Computed values

| Formula | Symmetry | Case | Functional | Remark | Result | lab value |
|---|---|---|---|---|---|---|
| W₃ReO₁₂ | Amm2 | - | GGA-PBEsol | - | volumetric mass density 7.025 g/cm^3; nearest-neighbor distance averaged over all atoms 1.848 angstrom; a-axis length 5.353 angstrom; lattice constant b 10.71 angstrom; c 7.669 angstrom; average distance from the Re site to its 5 nearest neighbors 1.860 angstrom | - |
| TiPtS₄ | C2/m | - | r2SCAN+rVV10 | - | harmonic mean of the directional hole effective masses 0.815 m_0 | - |
| LiInO₂ | R-3m | - | GGA-PBEsol | doubtful | harmonic mean of the directional hole effective masses 1.774 m_0 | - |
| Sn₅MgO₆ | P4mm | - | rev-vdW-DF2 | - | electron effective mass 0.40 m_0 | - |
| CaSnTi2O6 | P4/mmm | - | MACE-MPA-0 (machine-learned potential) | - | elastic stiffness coefficient c44 84.56 GPa | - |
| ordered In₀.₅Al₀.₅Sb | Ima2 | - | GGA-PBE | - | calculated energy gap 0.55 eV | - |
| fcc Au | - | - | RPBE | - | near-Fermi-level density of states (DOS, window half-width ≈ 0.2 eV) 0.285 states/eV per atom; mean Fermi velocity ⟨v_F⟩ 13.66 10⁵ m/s; Hill-averaged shear modulus G_H 30.02 GPa; modulus of elasticity (Hill average) 84.46 GPa; elastic stiffness coefficient c11 169.6 GPa; elastic stiffness coefficient c12 141.8 GPa | shear modulus 28 GPa (hard), Young's modulus 78 GPa (293 K), C11 192.3 GPa (single crystal, 300 K, adiabatic), C12 162.98 GPa (single crystal, 296.5 K) |
| TiTaAl₆ | Cmmm | +3% biaxial strain parallel to (010), zero out-of-plane strain | GGA-PBE | - | calculated energy gap 0.00 eV | - |